Calculated properties

crystal, symmetry, system, method, result
TaNiGa(11-20) surface, P-6m2, 4.1-Å-thick slab, PET-OMat-S (machine-learned potential), surface energy 1.8 J/m²
barium magnesium fluoride(010) surface, Cmcm, 21.6-Å-thick slab, HISS+SOC, ionization potential 10.6 eV
Bi2Si3O9, P63/m, -, CAM-B3LYP, calculated widest gap near the Fermi level 8.051 eV; calculated gap between filled and empty levels 8.051 eV
SrLaIr, P3m1, "neutral Ir vacancy, 27-atom cell", DFT (PBEsol), density of states within about 0.4 eV of the Fermi level 0.614 states/eV per atom